DFT-r2SCAN predicts that YPt₂Pb in P6₃/mmc, No. 194 has a volume of 21.1 Å³/atom.
DFT-PBE gives Ba₂SiO₃S in Cmc2₁, No. 36 a volume of 21.5 Å³/atom.
DFT-PBE predicts that NaLu(IO₃)₄ in P1, No. 1 has a volume of 17.0 Å³/atom.
DFT-r2SCAN gives Sc₂CoSb₂ in Pn-3m, No. 224 a volume of 22.1 Å³/atom.